Task: estimate the HSE06@PBE result for MgZnSe2 (magnesium zinc selenide) in Cm ([001] axis strained uniaxially by +2.4%).
Answer: calculated band gap 2.75 eV

Task: estimate the LAK result for In2GaP2Sb in P3m1 (+1.5% shear strain between [0001] and [11-20]).
Answer: calculated band gap 0.00 eV